First-principles data

Formula, Space group, System, Method, Result
Ag6Cu, R-3, -, EAM (force field), lowest zone-center optical phonon frequency (negative if imaginary) 91.63 cm^-1
Pd2BiTe, P-6m2, -, MACE-MPA-0 (machine-learned potential), B0 82 GPa
GeSiO4, P-421m, -0.8% biaxial strain in the (100) plane, PBEsol, cell parameter along the c axis 5.536 angstrom; density ρ 5.330 g/cc; nearest-neighbor distance averaged over all atoms 1.788 angstrom; smallest first-neighbour distance of oxygen 1.771 angstrom; distance from O to its farthest first-shell neighbor 1.891 angstrom; relative change in the (100) interplanar spacing 0.829 %
Rb2PtBrCl2I, Amm2, -, M08-SO, theoretical smallest direct gap 5.067 eV